LAK on r²SCAN geometries gives an O atom (bonded to 1 In and 2 Ga; 3.40 Å from the defect) at an O vacancy (charge +2; the missing O was bonded to 1 In and 2 Ga; nearest metals In at 2.4 Å, Ga at 2.5 Å, Ga at 2.6 Å, Ga at 2.8 Å and Ga at 3.2 Å) in amorphous In-Ga mixed oxide with a molar In-to-Ga ratio of 1:2 (remark: such values missed their lab check; a learned potential made the glass; includes a lasting rearrangement of the glass) a nuclear quadrupole coupling constant C_Q of ¹⁷O of 2.16 MHz.

r2SCAN predicts that an O atom (bonded to 1 In and 2 Ga; 2.74 Å from the defect) at an O vacancy (charge 0; the missing O was bonded to 3 Ga and 1 Zn; nearest metals Ga at 1.4 Å, Ga at 1.8 Å, Ga at 2.4 Å, Zn at 2.5 Å and Ga at 3.7 Å) in amorphous In-Ga-Zn-O (In:Ga:Zn = 1:4:1) (remark: such values missed their lab check; a learned potential made the glass) has a nuclear quadrupole coupling constant C_Q of ¹⁷O of 3.76 MHz and an asymmetry parameter of the nuclear quadrupole interaction of 0.78.

LAK on r²SCAN geometries predicts that an O atom (bonded to 1 In and 2 Ga; 2.95 Å from the defect) at interstitial H (charge +1; as a hydroxyl; nearest metals In at 2.5 Å, In at 2.6 Å, Ga at 2.6 Å, In at 3.0 Å and In at 3.3 Å) in amorphous In-Ga oxide (In:Ga = 2:1) (remark: such values missed their lab check; a learned potential made the glass) has a nuclear quadrupole coupling constant C_Q of ¹⁷O of 5.39 MHz.

r2SCAN predicts that an O atom (bonded to 1 In, 1 Ga and 2 Zn; 3.39 Å from the defect) at interstitial H (charge +1; as a hydroxyl; nearest metals In at 2.4 Å, Zn at 2.5 Å, In at 2.6 Å, In at 2.7 Å and In at 3.0 Å) in amorphous In-Ga-Zn-O (In:Ga:Zn = 5:1:6) (remark: such values missed their lab check; a learned potential made the glass; the sign means little, as η is near 1) has a nuclear quadrupole coupling constant C_Q of ¹⁷O of 3.46 MHz and an asymmetry parameter of the nuclear quadrupole interaction of 0.91.

LAK on r²SCAN geometries gives an O atom (bonded to 3 In; to 4 In without the defect; 3.89 Å from the defect) at interstitial H (charge +1; as a hydroxyl; nearest metals Zn at 2.4 Å, In at 2.6 Å, In at 2.7 Å, In at 2.8 Å and Zn at 2.8 Å) in amorphous In-Zn mixed oxide with a molar In-to-Zn ratio of 5:1 (remark: such values missed their lab check; a learned potential made the glass) a nuclear quadrupole coupling constant C_Q of ¹⁷O of 3.18 MHz.

HSE06 on r²SCAN geometries gives an O atom (bonded to 2 In and 1 Ga; to 1 In and 2 Ga without the defect; 2.55 Å from the defect) at an O vacancy holding one H (charge +1; as H on metal; the missing O was bonded to 3 In and 1 Ga; nearest metals In at 2.5 Å, In at 2.5 Å, In at 2.7 Å, Ga at 2.7 Å and In at 3.0 Å) in amorphous In-Ga mixed oxide with a molar In-to-Ga ratio of 1:1 (remark: such values missed their lab check; a learned potential made the glass; includes a lasting rearrangement of the glass) a nuclear quadrupole coupling constant C_Q of ¹⁷O of 3.90 MHz.

r2SCAN predicts that an O atom (bonded to 2 Ga and 1 Zn; 3.56 Å from the defect) at an O vacancy holding one H (charge +1; as H on metal; the missing O was bonded to 3 Ga; nearest metals Ga at 1.8 Å, Ga at 1.8 Å, Ga at 3.3 Å, Ga at 3.4 Å and Ga at 3.4 Å) in amorphous In-Ga-Zn oxide (In:Ga:Zn = 1:3:2) (remark: such values missed their lab check; a learned potential made the glass) has a nuclear quadrupole coupling constant C_Q of ¹⁷O of 4.08 MHz and an asymmetry parameter of the nuclear quadrupole interaction of 0.63.

LAK on r²SCAN geometries gives an O atom (bonded to 3 In and 1 Ga; 2.66 Å from the defect) at an O vacancy holding two H (charge 0; as two H on metals; the missing O was bonded to 4 In; nearest metals In at 2.2 Å, In at 2.2 Å, In at 2.2 Å, In at 2.4 Å and In at 3.7 Å) in amorphous In-Ga mixed oxide with a molar In-to-Ga ratio of 3:1 (remark: such values missed their lab check; a learned potential made the glass) a nuclear quadrupole coupling constant C_Q of ¹⁷O of 2.52 MHz.

HSE06 on r²SCAN geometries predicts that an O atom (bonded to 1 In and 3 Ga at 1.91 to 2.16 Å) in amorphous In-Ga-Zn-O (In:Ga:Zn = 4:1:1) (pristine, quenched model 7) (remark: such values missed their lab check; a learned potential made the glass) has a nuclear quadrupole coupling constant C_Q of ¹⁷O of -3.10 MHz.

HSE06 on r²SCAN geometries predicts that an O atom (bonded to 1 In and 3 Zn; 3.68 Å from the defect) at interstitial H (charge +1; as a hydroxyl; nearest metals Zn at 2.2 Å, Zn at 2.3 Å, Zn at 2.5 Å, Zn at 2.7 Å and Zn at 2.7 Å) in amorphous In-Zn mixed oxide with a molar In-to-Zn ratio of 1:3 (remark: such values missed their lab check; a learned potential made the glass) has a nuclear quadrupole coupling constant C_Q of ¹⁷O of 3.46 MHz.

r2SCAN gives an O atom (neighbours Ga at 1.78 Å (which has 4 O), Zn at 1.91 Å (4 O), Zn at 1.94 Å (5 O); 3.29 Å from the defect) at an O vacancy holding one H (charge -1; as H on metal; the missing O was bonded to 2 Ga and 1 Zn; nearest metals Zn at 1.8 Å, Ga at 1.9 Å, Ga at 2.1 Å, Zn at 2.7 Å and Ga at 3.4 Å) in amorphous Ga-Zn mixed oxide with a molar Ga-to-Zn ratio of 1:2 (remark: such values missed their lab check; a learned potential made the glass; metals trap two of the electrons, and in HSE06 such forms are almost never as stable as charge +1) a nuclear quadrupole coupling constant C_Q of ¹⁷O of 4.17 MHz and an asymmetry parameter of the nuclear quadrupole interaction of 0.62.

LAK on r²SCAN geometries predicts that an O atom (bonded to 2 In and 2 Zn; 2.62 Å from the defect) at interstitial H (charge +1; as a hydroxyl; nearest metals Zn at 2.4 Å, Zn at 2.5 Å, Zn at 2.5 Å, Zn at 2.6 Å and In at 2.7 Å) in amorphous In-Zn mixed oxide with a molar In-to-Zn ratio of 1:5 (remark: such values missed their lab check; a learned potential made the glass) has a nuclear quadrupole coupling constant C_Q of ¹⁷O of 2.83 MHz.

r2SCAN predicts that an O atom (bonded to 2 In, 1 Ga and 1 Zn; to 2 In and 1 Ga without the defect; 3.72 Å from the defect) at interstitial H (charge +1; as a hydroxyl; nearest metals Ga at 2.4 Å, Ga at 2.5 Å, Ga at 2.6 Å, In at 2.8 Å and Zn at 2.8 Å) in amorphous In-Ga-Zn-O (In:Ga:Zn = 2:3:1) (remark: such values missed their lab check; a learned potential made the glass) has a nuclear quadrupole coupling constant C_Q of ¹⁷O of 3.86 MHz and an asymmetry parameter of the nuclear quadrupole interaction of 0.71.

HSE06 on r²SCAN geometries predicts that an O atom (bonded to 1 Ga and 2 Zn; 3.74 Å from the defect) at interstitial H (charge +1; as a hydroxyl; nearest metals Zn at 2.4 Å, Zn at 2.4 Å, Zn at 2.6 Å, Ga at 2.8 Å and Zn at 2.8 Å) in amorphous In-Ga-Zn-O (In:Ga:Zn = 1:3:6) (remark: such values missed their lab check; a learned potential made the glass; includes a lasting rearrangement of the glass; the sign means little, as η is near 1) has a nuclear quadrupole coupling constant C_Q of ¹⁷O of -3.95 MHz.

r2SCAN gives an O atom (bonded to 3 Ga; 3.90 Å from the defect) at interstitial H (charge -1; as H on metal; nearest metals Ga at 1.6 Å, Ga at 1.8 Å, Ga at 3.3 Å, Ga at 3.3 Å and Ga at 3.4 Å) in am-Ga2O3 (remark: such values missed their lab check; a learned potential made the glass; usually not the lowest form at this charge) a nuclear quadrupole coupling constant C_Q of ¹⁷O of 5.90 MHz and an asymmetry parameter of the nuclear quadrupole interaction of 0.36.

HSE06 on r²SCAN geometries predicts that an O atom (bonded to 2 Ga and 1 Zn; 3.46 Å from the defect) at interstitial H (charge -1; as a hydroxyl; nearest metals Zn at 2.4 Å, Zn at 2.5 Å, Ga at 2.6 Å, Zn at 2.7 Å and Ga at 2.9 Å) in amorphous Ga-Zn mixed oxide with a molar Ga-to-Zn ratio of 1:1 (remark: such values missed their lab check; a learned potential made the glass; metals trap two of the electrons) has a nuclear quadrupole coupling constant C_Q of ¹⁷O of 6.09 MHz.

HSE06 on r²SCAN geometries gives an O atom (bonded to 3 Ga; 2.76 Å from the defect) at an O vacancy holding one H (charge -1; as H on metal; the missing O was bonded to 3 Ga; nearest metals Ga at 1.5 Å, Ga at 1.7 Å, Ga at 2.1 Å, Zn at 3.6 Å and Ga at 3.6 Å) in amorphous Ga-Zn mixed oxide with a molar Ga-to-Zn ratio of 2:1 (remark: such values missed their lab check; a learned potential made the glass; metals trap two of the electrons) a nuclear quadrupole coupling constant C_Q of ¹⁷O of 5.98 MHz.

r2SCAN predicts that an O atom (bonded to 3 Ga and 1 Zn at 1.89 to 2.41 Å) in amorphous Ga-Zn mixed oxide with a molar Ga-to-Zn ratio of 5:1 (pristine, quenched model 3) (remark: such values missed their lab check; a learned potential made the glass) has a nuclear quadrupole coupling constant C_Q of ¹⁷O of 3.20 MHz and an asymmetry parameter of the nuclear quadrupole interaction of 0.50.

HSE06 on r²SCAN geometries predicts that an O atom (bonded to 1 In and 3 Zn; 3.23 Å from the defect) at an O vacancy holding one H (charge +1; as H on metal; the missing O was bonded to 2 In, 1 Ga and 1 Zn; nearest metals Zn at 2.0 Å, In at 2.2 Å, In at 2.3 Å, Ga at 2.5 Å and In at 3.3 Å) in amorphous In-Ga-Zn-O (In:Ga:Zn = 1:2:1) (remark: such values missed their lab check; a learned potential made the glass; the sign means little, as η is near 1) has a nuclear quadrupole coupling constant C_Q of ¹⁷O of -2.42 MHz.

r2SCAN predicts that an O atom (bonded to 1 In and 2 Ga; 2.71 Å from the defect) at an O vacancy holding one H (charge +1; as H on metal; the missing O was bonded to 1 In and 2 Ga; nearest metals Ga at 1.7 Å, Ga at 2.1 Å, In at 2.5 Å, Ga at 3.0 Å and Zn at 3.6 Å) in amorphous In-Ga-Zn oxide (In:Ga:Zn = 3:2:1) (remark: such values missed their lab check; a learned potential made the glass; the sign means little, as η is near 1) has a nuclear quadrupole coupling constant C_Q of ¹⁷O of 4.43 MHz and an asymmetry parameter of the nuclear quadrupole interaction of 0.99.

LAK on r²SCAN geometries predicts that an O atom (bonded to 4 Zn; 2.97 Å from the defect) at an O vacancy holding two H (charge +2; as one H on metal and a hydroxyl; the missing O was bonded to 1 In, 1 Ga and 2 Zn; nearest metals Zn at 2.0 Å, Zn at 2.0 Å, In at 2.2 Å, Ga at 2.4 Å and Zn at 3.4 Å) in amorphous In-Ga-Zn-O (In:Ga:Zn = 1:1:2) (remark: such values missed their lab check; a learned potential made the glass) has a nuclear quadrupole coupling constant C_Q of ¹⁷O of -0.82 MHz.

r2SCAN gives an O atom (bonded to 4 Zn at 1.93 to 2.15 Å) (the lower in coupling of 2 such) in amorphous Ga-Zn mixed oxide with a molar Ga-to-Zn ratio of 1:5 (pristine, quenched model 5) (remark: such values missed their lab check; a learned potential made the glass) a nuclear quadrupole coupling constant C_Q of ¹⁷O of -3.03 MHz and an asymmetry parameter of the nuclear quadrupole interaction of 0.64.

r2SCAN gives an O atom (bonded to 4 In; 2.32 Å from the defect) at an O vacancy holding one H (charge +1; as H on metal; the missing O was bonded to 4 In; nearest metals In at 2.1 Å, In at 2.3 Å, In at 2.3 Å, In at 2.5 Å and In at 3.1 Å) in amorphous In-Ga-Zn-O (In:Ga:Zn = 3:1:1) (remark: such values missed their lab check; a learned potential made the glass) a nuclear quadrupole coupling constant C_Q of ¹⁷O of 1.48 MHz and an asymmetry parameter of the nuclear quadrupole interaction of 0.48.

LAK on r²SCAN geometries predicts that an O atom (bonded to 3 Ga; 3.46 Å from the defect) at an O vacancy with one H 2.2 Å away (charge -1; as H on metal; the missing O was bonded to 3 Ga; the metals nearest to the vacant site are Ga at 1.5 Å, Ga at 1.6 Å, Ga at 2.2 Å, In at 3.2 Å and Ga at 3.4 Å) in amorphous In-Ga mixed oxide with a molar In-to-Ga ratio of 1:5 (remark: such values missed their lab check; a learned potential made the glass; metals trap two of the electrons, and in HSE06 such forms are almost never as stable as charge +1) has a nuclear quadrupole coupling constant C_Q of ¹⁷O of 4.88 MHz.